- Ba3IrO6 (space group P21/c): DFT-HSE06 calculated least direct gap 1.89 eV
- tetragonal intermetallic Hf$_2$Bi (space group I4/mmm, no. 139): DFT-r2SCAN density 13.73 g/cm³, energy above competing phases 43 meV/atom, cohesive energy 5.17 eV/atom, states at Fermi level 0.70 per eV per atom